tetragonal NiMn2Cr (P4/mmm, #123)
functional: r²SCAN
Fermi-level DOS projected onto Cr 3d orbitals (per eV per Cr atom): 0.49
Fermi-level DOS projected onto Mn 3d orbitals (per eV per Mn atom): 0.17
Fermi-level DOS projected onto Ni 3d orbitals (per eV per Ni atom): 0.67